crystal & case & theory & remark & polar displacement of the metals along the metal-oxygen chain axis [Å] \\
\hline
NbOI$_{2}$-type NbOCl$_{2}$ monolayer & at +2% strain along the halogen-bridged axis with the other axis held, relaxed from a polar start & DFT-PBEsol & the same calculation in r2SCAN+rVV10 missed its lab check & 0.114 \\
NbOI$_{2}$-type NbOBr$_{2}$ monolayer & at +1% biaxial strain, relaxed from a polar start & r²SCAN+rVV10 & this method missed its lab check & 0.147 \\